crystal	space group	case	method	remark	result
4H-SiC	P63mc	Li on C's site, 4H polytype, quasi-cubic (k) C site, charge +1, Li relaxed off the site, like an interstitial beside a vacancy, no free-carrier scattering, averaged over directions	PBEsol (partly with r²SCAN force constants) + T-matrix and Boltzmann transport	the same calculation in r2SCAN missed its lab check on dopants that give free carriers; the defect's scattering is probably a little low; rough, as it's largely extrapolated to long waves; from a small supercell, whose images affect the defect strongly; sensitive to a small gap between the defect's levels	lattice thermal conductivity at 300 K (1e21 defects/cm³) 44.4 W/(m K)
reaction intermediate of HfH₂(CH₃O)₂ + BH₃ → HfH₃(CH₃O) + BH₂OCH₃ (ligand exchange, gas phase)	-	2S+1 = 1, both reactant-side and product-side bonds present	ωB97M-V//ωB97X-D3(BJ)	not checked against measurements	enthalpy at 298 K relative to the separated reactants -116.2 kJ/mol
substrate-free Hf₀.₅Zr₀.₅O₂ film with a thickness of 8 cation layers, cut parallel to the (101) plane of the polar Pca21 crystal	-	polar axis [001], Hf planes alternating with Zr planes, O → 2 Cl substitution at a coverage of 1 per 37 Å² on each surface	one-shot HSE06 on r²SCAN+rVV10 orbitals and geometries	not checked against measurements; includes the effect of the field from its faces' net charge; it may have no barrier to the lower form; only metastable	excess energy per surface area (mean of both faces, relative to the crystal and free HCl and H2O at 0 K) 0.680 J/m²; energy relative to the bulk monoclinic (P21/c) phase and free HCl and H2O at 0 K 261.5 meV per cation
fivefold-coordinated site on GaF₃(011̄2)	-	reaction Ga(acnac)* + F* + Hacnac(g) → Ga(acnac)2* + HF(g) (acnac = 4-iminopent-2-en-2-olate) at a top Ga atom (originally bonded to 5 F), 2.01 nm² surface cell	ωB97M-V//r²SCAN+rVV10	not checked against measurements; a state may be metastable	reaction energy of the ligand's uptake 0.14 eV
solid Cr(C8H11N)(CO)3 (C8H11N has SMILES CN(C)c1ccccc1)	-	molecular solid, space group: P1̄, formula units per primitive cell: 4	r²SCAN+rVV10//rev-vdW-DF2	the same calculation in rev-vdW-DF2 missed its lab check on differences between like compounds; melting and decomposition are ignored	log10 of the vapor pressure in Pa (25 °C) -5.4; log10 of the vapor pressure in Pa (100 °C) -1.0; log10 of the vapor pressure in Pa (150 °C) 1.0; log10 of the vapor pressure in Pa (200 °C) 2.6; sublimation temperature at a vapor pressure of 1 Torr 458 K
Zr(CH₃)Br₃ on the Al-terminated (110) surface of D0₂₃ ZrAl₃	-	-	r²SCAN+rVV10//rev-vdW-DF2	the same calculation in rev-vdW-DF2 missed its lab check	formation energy (against Zr(s), HBr(g), CH4(g) and H2(g)) -6.42 eV
Si-Ge bond oxidation by H₂O₂ + F⁻ (aqueous, SiGe cluster model SiH(GeH₃)(OH)-GeH₃)	-	3 additional explicit water molecules, 1 M preassociated etchant, stepwise oxidation	ωB97M-V/C-PCM//B3LYP-D4	this method missed its lab check; ωB97M-V's barriers for Ge and SiGe are far above those from measured etch rates	Gibbs energy barrier at 25 °C (largest rise from the reactants or any minimum reached first) 59.8 kJ/mol; log10 of the Eyring rate per bond in s⁻¹ (25 °C, 1 mol/L of preassociated etchant) 2.3
polar Pca2₁ Hf₀.₅Zr₀.₅O₂ with cation-site fractions of 3.12% Ga and 3.12% P	-	zero external stress, single Hf₁₅Zr₁₅GaPO₆₄ SQS cell, concerted ferroelectric switching by O migration across the cation layers via Pbcm	HSE06 on r²SCAN+rVV10 geometries	-	calculated band gap (at the transition state) 5.29 eV
monoclinic HfO2	P21/c	Al on Hf's site next to S on O's site, charge 0, spin 1/2, on the O site with 3 Hf at a mean 2.08 Å, about C1 symmetry, nucleus: O with 1 Al at 2.09 Å, 2 Hf at 2.10 to 2.11 Å and 1 S at 2.28 Å, 2.28 Å from the atom with the most spin	HSE06 hybrid DFT	this charge is never the stable one	isotropic ¹⁷O hyperfine coupling a -75.9 MHz; axial ¹⁷O hyperfine coupling b (A∥ = a + 2b) -56.8 MHz; quadrupole coupling eQVzz/h of ¹⁷O -4.50 MHz; field-gradient asymmetry η 0.33; net spin on the atom (in its Voronoi cell) 0.341 electrons; net s spin on the atom (in its PAW sphere) 0.011 electrons
gas-phase oxidative addition IrCp + H2O → IrHCp(OH)	-	-	ωB97M-V//ωB97X-D3(BJ)	-	Eckart tunneling factor at the highest transition state (100 °C, singlet path) 1; Eckart tunneling factor at the highest transition state (200 °C, singlet path) 1; Eckart tunneling factor at the highest transition state (300 °C, singlet path) 1; Eckart tunneling factor at the highest transition state (400 °C, singlet path) 1
zinc-blende GaAs	F-43m	Ga on As's site next to Zn on Ga's site, charge 0, spin 1/2, about Cs symmetry, nucleus: Ga with 4 As at 2.45 to 2.46 Å, 6.16 Å from the atom with the most spin, mean of 2 alike	r²SCAN on HSE06 geometries	probably depends on the cell's size	net spin on the atom (in its Voronoi cell) 0.016 electrons
reaction Rh(cod)(Cp)* → Rh(cod)* + (Cp)* on Rh(111) precovered with 5.7 NH per nm²	-	1.57 nm² cell, cod: 1,5-cyclooctadiene	rev-vdW-DF2	the barrier may be too high, as the path starts above the reactants' lowest state; a lower path may have been missed	Rh-C distance in the transition state (breaking bond) 2.62 Å; magnitude of the transition state's imaginary frequency (rigid slab) 56 cm-1; net Bader charge on the adsorbate in the transition state -0.15 e; zero-point correction to the forward barrier -0.07 eV
ordered Ga₀.₅Al₀.₅Sb	P4̄m2	Fe in an interstitial position (Feᵢ), alloy with an ordered atomic arrangement	DD-RSH-CAM	a lower state may be missing; spin-orbit coupling matters here, and is left out; less sure for a partly filled d or f shell; this method missed its lab check	transition level above valence band (+2/+1) 0.38 eV; transition level below conduction band (+2/+1) 0.78 eV
cubic In₂O₃	-	Zn–Mg complex (ZnIn–MgIn), charge -1, spin 1/2, on the In site with 6 O at a mean 2.18 Å and the In site with 6 O at a mean 2.19 Å, about C1 symmetry, nucleus: In with 6 O at 2.15 to 2.20 Å, 2.17 Å from the atom with the most spin	PBEsol on HSE06 geometries	this charge is never the stable one	quadrupole coupling eQVzz/h of ¹¹⁵In -107 MHz; net spin on the atom (in its Voronoi cell) -0.007 electrons
a Si vacancy near the interface of SiO2 on Si0.75Ge0.25(110) strained to Si	-	8.5 Å into the Si0.75Ge0.25 from interface 2, at a site bonded to 1 Ge + 3 Si	TASK	one site in one model; one charge is only metastable; a nearby site is lower; a lower state of another sort isn't counted; the same calculation in HSE06 missed its lab check	transition level above valence band of Si0.75Ge0.25 (+1/0) -0.49 eV
bixbyite Y₂O₃	-	Ti on the Y site (TiY), charge +2, spin 1/2, on the Y site with 6 O at a mean 2.28 Å, about C1 symmetry, nucleus: Y with 6 O at 2.21 to 2.40 Å, 2.25 Å from the atom with the most spin	PBEsol on HSE06 geometries	-	net spin on the atom (in its Voronoi cell) -0.010 electrons
AlAs	-	S on the As site (SAs), lowest-energy configuration for each charge state	DD-r²SCAN	not checked against measurements	relaxation volume (charge +1, Fermi level at the valence band top) -5.6 Å³; relaxation volume (charge +1, Fermi level at the conduction band bottom) -8.5 Å³; slope of the formation energy with tensile biaxial strain in the (001) plane (charge +1, Fermi level at the valence band top) 29 meV/%; slope of the formation energy with tensile strain under uniaxial stress along [110] (charge +1, Fermi level at the valence band top) 14 meV/%
perovskite BaZrO3 with 1 Zr for Ba and 1 Ba vacancy in 8 formula units	-	lowest arrangement found, stress-free, space group Pmm2, pseudocubic axes a ≤ b ≤ c	r²SCAN+rVV10	not checked against measurements; includes local shifts around the defects	mean polar displacement of Zr along a 0.000 Å; mean polar displacement of Zr along b 0.000 Å; mean polar displacement of Zr along c 0.171 Å
α-cristobalite SiO₂(101) at a hydroxyl coverage of 4.9 nm⁻² (one OH per silanol Si)	-	reaction O-Al(OiPr)2* + H2O → O-Al(OH)(OiPr)* + iPrOH (co-reactant's ligand exchange; following O-H* + Al(OiPr)3 → O-Al(OiPr)2* + iPrOH; the grafted Al is bonded to one O and one OH of the surface), 1.63 nm² supercell	r²SCAN+rVV10	-	length of the new Al-O bond in the product 1.69 Å; length of the new H-O bond in the product 0.99 Å
diamond-cubic Ge	Fd-3m	Sb on Ge's site next to a vacancy of Ge, at the measured lattice, charge -2, spin 1/2, about Cs symmetry, nucleus: Ge with 3 Ge at 2.48 to 2.53 Å, with the most spin, mean of 2 alike	DD-PBE0 on HSE06 geometries	probably depends on the cell's size; the isotropic part lacks core polarization	isotropic ⁷³Ge hyperfine coupling a -119 MHz; axial ⁷³Ge hyperfine coupling b (A∥ = a + 2b) -5.05 MHz
indium zinc oxide (amorphous, 5 In per 1 Zn)	-	In atom (bonded to 6 O; 3.91 Å from the defect) at an O vacancy (charge 0; the missing O was bonded to 3 In; nearest metals In at 1.8 Å, In at 1.9 Å, In at 2.4 Å, Zn at 3.0 Å and In at 3.8 Å)	LAK on r²SCAN geometries	such values missed their lab check, which had only other elements; a learned potential made the glass	quadrupole coupling C_Q of ¹¹⁵In 321 MHz
β-Ga₂O₃	-	Na on the Ga site (NaGa), 1 × 10²⁰ charge-neutral defects per cm³ on octahedral gallium sites	r²SCAN + T-matrix and Boltzmann transport	this method missed its lab check; rough, as an atom is too loosely held to be harmonic	mean phonon-defect scattering rate (1.5 THz) 33 ns⁻¹; mean phonon-defect scattering rate (2 THz) 36 ns⁻¹; mean phonon-defect scattering rate (3 THz) 99 ns⁻¹; mean phonon-defect scattering rate (4 THz) 120 ns⁻¹; mean phonon-defect scattering rate (6 THz) 130 ns⁻¹
MgAl2O4 spinel	Fd-3m	Se on O's site	G0W0 from r²SCAN + r²SCAN relaxation energies	an unsure finite-size correction; a charge may not be stable; the host's gap may be too narrow; not converged with the cell's size; not checked against measurements	transition level above valence band (+4/+3) 1.93 eV
hydroxylated rutile SnO₂ (110) surface with terminal and bridging OH densities of 4.7 and 4.7 nm⁻² respectively	-	reaction O-H* + Ti(NMe2)4 → O-Ti(NMe2)3* + HNMe2 (first ligand exchange), 1.29 nm² surface cell	r²SCAN+rVV10	sensitive to the slab's thickness	length of the new Ti-O bond in the product 1.93 Å